Crystal, Space group, Case, Theory, "Distance from the Ta atom to its nearest neighbour, Al (charge +2) [Å]", "Distance from the Ta atom to its nearest neighbour, Al (charge +1) [Å]", "Distance from the Ta atom to its nearest neighbour, Al (charge 0) [Å]", "Distance from the Ta atom to its nearest neighbour, Al (charge -1) [Å]"
InAl3As4, P-43m, "Ta at an interstitial site (Ta_i), an ordered alloy", DD-RSH-CAM, 2.71, 2.63, 2.63, 2.60